Simulation summary

An O atom (bonded to 3 In and 1 Zn at 1.99 to 2.43 Å) in amorphous InGaZnO4 of low density (5.53 g/cm³) (defect-free, quenched sample 6) was studied in LAK on r²SCAN geometries (remark: such values missed their lab check; a learned potential made the glass), where its C_Q (e²qQ/h) of ¹⁷O equals 1.93 MHz.
An O atom (bonded to 3 Ga; 3.86 Å from the defect) at interstitial H (charge -1; as a hydroxyl; nearest metals Ga at 2.5 Å, Ga at 2.5 Å, Zn at 2.6 Å, Zn at 2.7 Å and Ga at 3.1 Å) in amorphous Ga-Zn mixed oxide with a molar Ga-to-Zn ratio of 2:1 was studied in LAK on r²SCAN geometries (remark: such values missed their lab check; a learned potential made the glass; metals trap two of the electrons, and in HSE06 such forms are almost never as stable as charge +1; includes a lasting rearrangement of the glass), where its C_Q (e²qQ/h) of ¹⁷O equals 4.97 MHz.
Within HSE06 on r²SCAN geometries, an O atom (bonded to 2 In, 1 Ga and 1 Zn; 3.69 Å from the defect) at interstitial H (charge -1; as a hydroxyl; nearest metals Zn at 2.3 Å, Zn at 2.4 Å, Ga at 2.5 Å, Ga at 2.6 Å and In at 2.6 Å) in non-crystalline In–Ga–Zn oxide with [In]:[Ga]:[Zn] = 3:1:1 (remark: such values missed their lab check; a learned potential made the glass; it may ionize in a larger cell; metals trap two of the electrons, and in HSE06 such forms are almost never as stable as charge +1) is found to have a C_Q (e²qQ/h) of ¹⁷O of 3.32 MHz.
An O atom (bonded to 3 In and 1 Zn; 3.19 Å from the defect) at an O vacancy (charge 0; the missing O was bonded to 2 In and 2 Zn; nearest metals In at 2.0 Å, In at 2.2 Å, Zn at 2.6 Å, Zn at 3.1 Å and In at 3.7 Å) in non-crystalline In–Ga–Zn oxide with [In]:[Ga]:[Zn] = 2:1:2 was studied in LAK on r²SCAN geometries (remark: such values missed their lab check; a learned potential made the glass; it may ionize in a larger cell), where its C_Q (e²qQ/h) of ¹⁷O equals -3.57 MHz.